DFT results

Calculations on a free-standing 0.65 nm thick (11-20) film of MoP in P-6m2 (thickness: 4 atomic layers, adsorbate: H (ordered, top side only), coverage: 5.6 atoms/nm²) with RPBE on rescaled r2SCAN geometries (remark: not checked against measurements) yield an adsorption energy per H atom (against ½ H2, negative if bound, without zero-point energy) of -0.40 eV.